Simulation summary

When a Se-site vacancy (V_Se) in Pt3Ta2Se8 (space group Pbam) is calculated with the study of a defect (r2SCAN+rVV10, against HSE06's band edges), the defect's formation energy in mid-gap, under the growth that favours it is 1.75 eV.